* (001)-oriented cotunnite-type MnF2 surface, 6.9 Å film: vdW-DF2 (remark: not the ground state) largest single-site spin moment (m_max) 4.556 Bohr magnetons